AlN, manganese interstitial (Mn_i), charge +1
functional: HSE06 hybrid DFT
distance between Mn and its 3 nearest N neighbours: 2.11 Å
force constant k of the Mn–N stretch (3 nearest N atoms): 8.4 eV/Å²
distance between Mn and its 3 nearest Al neighbours: 2.17 Å
force constant k of the Mn–Al stretch (3 nearest Al atoms): 11.6 eV/Å²
manganese–nitrogen separation for the 4th to 6th closest neighbouring nitrogen atoms: 2.22 Å
radial spring constant between manganese and the 4th to 6th closest nitrogen atoms: 4.0 eV/Å²

GaN, manganese dopant on a gallium site (Mn_Ga), neutral, 4 unpaired electrons
functional: DFT (PBEsol)
remark: from a small supercell, whose images affect the defect strongly
distance between Mn and its 3 nearest N neighbours: 1.95 Å
distance between Mn and its 4th closest N neighbour: 1.97 Å